Q: What does BEEF-vdW give for ScHf2NbC4 in P2/m?
A: The DOS near EF (about ±0.2 eV) is 0.161 states/eV per atom.

Task: estimate the HSE result for Lu4AsTe3 in No. 65 (on the lattice of Sc4AsTe3).
Answer: DOS near EF (about ±0.2 eV) 0.303 states/eV per atom

Q: What does r²SCAN give for Au2Ag2Ga in No. 127 (-3% uniaxial strain along [110])?
A: The DOS near EF (about ±0.2 eV) is 0.300 states/eV per atom.

Task: estimate the r²SCAN result for NiAuPd3Al in No. 187.
Answer: DOS near EF (about ±0.2 eV) 0.426 states/eV per atom

Q: What does HSE give for ordered Mg3In0.5Al0.5 in No. 123?
A: The DOS near EF (about ±0.2 eV) is 0.356 states/eV per atom.

Q: What does GGA-PBEsol give for Zn2SnSiBi4 in No. 82?
A: The DOS near EF (about ±0.2 eV) is 0.085 states/eV per atom.

Task: estimate the MS-PBEl result for molybdenum trichloride in No. 221 (at 0.5 GPa).
Answer: DOS near EF (about ±0.2 eV) 1.167 states/eV per atom and mean Fermi velocity ⟨vF⟩ 3.523 10⁵ m/s

Task: estimate the HSE result for Co3Ru2Cu2 in No. 12.
Answer: DOS near EF (about ±0.2 eV) 0.407 states/eV per atom, spin polarization ratio near the Fermi energy 4.46 % and largest local spin magnetic moment μ_spin 2.138 Bohr magnetons

Task: estimate the r²SCAN result for Fe3GaN in No. 63.
Answer: DOS near EF (about ±0.2 eV) 0.675 states/eV per atom, spin polarization ratio near the Fermi energy -37.06 % and largest local spin magnetic moment μ_spin 2.371 Bohr magnetons

Task: estimate the BLYP result for LaNiO3 in No. 167 (+3% biaxial strain in the (0001) plane, other dimensions held).
Answer: DOS near EF (about ±0.2 eV) 0.416 states/eV per atom

Q: What does r2SCAN-L give for ZrAl3-type Pd3In in No. 139 (remark: doubtful: the average over energy may be far from the value at the Fermi level itself, and can even change the other way)?
A: The DOS near EF (about ±0.2 eV) is 0.352 states/eV per atom.

Task: estimate the MS-PBEl result for TiZrVTe6 in Cm (+0.8% biaxial strain in the (001) plane).
Answer: DOS near EF (about ±0.2 eV) 0.303 states/eV per atom, spin polarization ratio near the Fermi energy 28.29 % and largest local spin magnetic moment μ_spin 1.763 Bohr magnetons

Q: What does r²SCAN give for PdAgSn6 in No. 148?
A: The DOS near EF (about ±0.2 eV) is 0.414 states/eV per atom.

Task: estimate the GGA-PBEsol result for FeCu7 in I4/mmm.
Answer: DOS near EF (about ±0.2 eV) 0.595 states/eV per atom, spin polarization ratio near the Fermi energy -55.44 %, GH 60.44 GPa, Young's modulus E in the Hill approximation 161.8 GPa, elastic constant C11 211.2 GPa and elastic constant C12 144.9 GPa

Q: What does EV93 give for MgTiVO4 in No. 8 (remark: not the ground state)?
A: The DOS near EF (about ±0.2 eV) is 0.249 states/eV per atom, the spin polarization ratio near the Fermi energy is 33.61 % and the largest local spin magnetic moment μ_spin is 2.140 Bohr magnetons.

Q: What does MS2 give for vanadium digermanide in No. 180 (+2% biaxial strain in the (0001) plane) (remark: doubtful: the average over energy may be far from the value at the Fermi level itself, and can even change the other way)?
A: The DOS near EF (about ±0.2 eV) is 0.582 states/eV per atom.